DFT results

With RPBE//r²SCAN+rVV10, we obtain for the etch step (*Si)Ge(OH)3 + HF(g) + H2O(g) → *SiH + GeF(OH)3(g) + H2O(g) (HF breaking the last Ge-Si back bond, with H2O as the proton's relay) on Si(111) terminated with one H per outermost Si atom (periodic surface cell, 1.15 nm² in area) (remark: not checked against measurements) a combined adsorption energy of the two reactant molecules before reaction (negative = exothermic) of -0.64 eV, an overall reaction energy, separated reactants to separated products of -0.36 eV, a reaction energy from the separated reactants to the adsorbed products, before desorption of -0.41 eV and an energy change on desorption of both gaseous products of 0.05 eV. Calculations on the etch step (*O)2SiF(OH) + HF(g) + HF(g) → (*O)SiF2(OH) + *OH + HF(g) (HF breaking the Si-O back bond, with a second HF as the proton's relay) on hydroxylated low-quartz SiO<sub>2</sub>(0001) with 9.7 geminal Si-OH per nm² (periodic surface cell, 1.44 nm² in area) with r²SCAN+rVV10 (remark: not checked against measurements) yield a combined adsorption energy of the two reactant molecules before reaction (negative = exothermic) of -1.19 eV, an overall reaction energy, separated reactants to separated products of -0.13 eV, a reaction energy from the separated reactants to the separated products, at the best site found of -0.40 eV and a reaction energy from the separated reactants to the adsorbed products, before desorption of -0.70 eV.